Simulation summary

Calculations on the (110) facet of Ag<sub>3</sub>RbSe<sub>2</sub> (#12) (8.3 Å film) with r²SCAN+SOC yield an electron affinity of 2.7 eV.

With HSE06, we obtain for the (10-11) facet of ZrAg<sub>2</sub>Cl<sub>6</sub> (#148) (10.9 Å film) an ionization energy of 7.8 eV.

Calculations on an In<sub>La</sub><sup>0</sup> center (next to 2 In and 10 La) in InLa<sub>7</sub> (#225) (32-atom cell) with r2SCAN yield a mean outward shift of the defect site's first shell of neighbours of -0.126 Å and a largest shift of a host atom of 0.190 Å.

Calculations on a V<sub>Zr</sub><sup>0</sup> center in SnZrS<sub>3</sub>Se (#8) (36-atom cell) with r²SCAN+D3(BJ) yield a mean outward shift of the defect site's first shell of neighbours of -0.365 Å and a largest shift of a host atom of 1.042 Å.

With r²SCAN+D3(BJ)-ATM, we obtain for a Ce<sub>Ti</sub> center in ε-dititanium nitride (#136) (25% Ce) a density of states within about 0.4 eV of the Fermi level of 1.018 states/eV per atom.

Calculations on a Pb<sub>Ga</sub> center (next to 3 As and 1 P) in Ga<sub>7</sub>P<sub>4</sub>As<sub>3</sub> (#44) (1 in 14) with r²SCAN+rVV10+SOC yield a substitution energy of 2.3 eV.

Calculations on the (11-20) facet of SnGe<sub>3</sub> (#148) (10.3 Å film) with PBEsol yield a surface energy of 0.6 J/m2.

With HSE06, we obtain for RhHgF<sub>6</sub> (#148) (remark: doubtful) a theoretical widest gap near the Fermi level of 2.050 eV.

Calculations on CsIrS2 (P63/mmc) with HSE06 yield a theoretical widest gap near the Fermi level of 2.284 eV and a theoretical gap between filled and empty levels of 2.284 eV.

Calculations on Ta3Pt (Pm-3n) with PBEsol yield a density of states within about 0.4 eV of the Fermi level of 0.985 states/eV per atom.

With TASK, we obtain for the (100) facet of AlCoNb (#62) (12.1 Å film) a density of states within about 0.2 eV of the Fermi level of 0.748 states/eV per atom.

With MS0, we obtain for AlCr<sub>2</sub>Ti<sub>2</sub>C<sub>3</sub> MAX phase (remark: doubtful: it includes the strain energy of another functional's geometry) an energy of formation of -0.4 eV/atom.

Calculations on a Zr<sub>Ta</sub> center in RuTa<sub>3</sub> (#223) (1 in 24) with r2SCAN yield a lattice constant a of 5.144 Å, a mean distance from the doped site to its 14 nearest neighbours of 3.013 Å and a change in volume per atom of 0.577 %.

With LDA (VWN), we obtain for Be substituting for Se in Se (P3121) (11.1% Be) a theoretical gap between filled and empty levels of 0.000 eV.

Calculations on AlMoTiN (#186) with r2SCAN yield a density of states within about 0.4 eV of the Fermi level of 0.559 states/eV per atom.

Calculations on La2PdCu3Al4 (P-4m2) with r2SCAN yield a lattice constant a of 4.305 Å and a lattice constant c of 10.22 Å.